r2SCAN predicts that Lu2Ca (space group Fd-3m, #227) has an interband ε2 (3 eV) of 4.6 and an interband ε2 (5 eV) of 2.5.
r2SCAN gives InRh2Zr2 (space group P4/mbm, #127) an interband ε2 (0.5 eV) of 81, an interband ε2 (0.75 eV) of 58, an interband ε2 (1 eV) of 48, an interband ε2 (1.25 eV) of 34, an interband ε2 (1.5 eV) of 19 and an interband ε2 (2 eV) of 21.
r2SCAN predicts that YHfZr2P4 (space group P2/m) has an interband ε2 (3 eV) of 10 and an interband ε2 (5 eV) of 9.9.
r2SCAN predicts that Sr2AuSi (space group Amm2) has an interband ε2 (3 eV) of 8.7 and an interband ε2 (5 eV) of 4.7.
r2SCAN gives Mg6Pd2Sn (space group Immm) an interband ε2 (3 eV) of 7.6 and an interband ε2 (5 eV) of 3.1.
r2SCAN gives ScAg2Zn9 (space group R-3m) an interband ε2 (0.5 eV) of 86, an interband ε2 (0.75 eV) of 50, an interband ε2 (1 eV) of 41, an interband ε2 (1.25 eV) of 43, an interband ε2 (1.5 eV) of 32 and an interband ε2 (2 eV) of 28.
r2SCAN gives Pt3TcLa2Si4 (space group P-4m2, #115) an interband ε2 (0.5 eV) of 38, an interband ε2 (0.75 eV) of 39, an interband ε2 (1 eV) of 30, an interband ε2 (1.25 eV) of 25, an interband ε2 (1.5 eV) of 18 and an interband ε2 (2 eV) of 22.
r2SCAN predicts that InMg4Ba2Si3 (space group P-4m2, #115) has an interband ε2 (3 eV) of 19 and an interband ε2 (5 eV) of 5.2.
r2SCAN predicts that Zr5Si2As2 (space group Cmce, #64) has an interband ε2 (0.5 eV) of 67, an interband ε2 (0.75 eV) of 48, an interband ε2 (1 eV) of 37, an interband ε2 (1.25 eV) of 29, an interband ε2 (1.5 eV) of 21 and an interband ε2 (2 eV) of 14.
r2SCAN gives AuAg6Pt2 (space group C2/m, #12) an interband ε2 (3 eV) of 8.4 and an interband ε2 (5 eV) of 4.4.
r2SCAN gives Ag2Mg10Y (space group Fmmm, #69) an interband ε2 (0.5 eV) of 119, an interband ε2 (0.75 eV) of 65, an interband ε2 (1 eV) of 38, an interband ε2 (1.25 eV) of 25, an interband ε2 (1.5 eV) of 25 and an interband ε2 (2 eV) of 21.
r2SCAN predicts that BaMg2AgSi (space group I4mm) has an interband ε2 (0.5 eV) of 8.5, an interband ε2 (0.75 eV) of 19, an interband ε2 (1 eV) of 10, an interband ε2 (1.25 eV) of 12, an interband ε2 (1.5 eV) of 15 and an interband ε2 (2 eV) of 22.